[r2SCAN] amorphous InGaZnO4 of low density (5.53 g/cm³), Ga atom (bonded to 4 O; 3.64 Å from the defect) at an O vacancy (charge +2; the missing O was bonded to 2 In and 1 Ga; nearest metals In at 2.2 Å, Ga at 2.3 Å, In at 2.4 Å, In at 3.3 Å and Ga at 3.6 Å) (remark: such values missed their lab check; a learned potential made the glass): quadrupole coupling C_Q of ⁷¹Ga = 17.5 MHz, field-gradient asymmetry η = 0.59